1. amorphous SiO2 with 4.1×10¹⁴ OH/cm², reaction O-H* + SiHCl3 → O-SiHCl2* + HCl, 10 Pa gas pressure, 1.45 nm² cell: transition-state theory on r2SCAN+rVV10 (remark: this method missed its lab check on sticking probabilities; one patch of a glass that a learned potential made; the adsorbed and transition states count from slightly different forms of the surface; the reference surface relaxed to a lower form; the slab has a lower form) Arrhenius activation energy referenced to the adsorbed state at 250 °C 0.71 eV, log10 A (s⁻¹), reaction from the adsorbed state, 250 °C 10.3, log10(k/s⁻¹) from the adsorbed state at 250 °C 3.4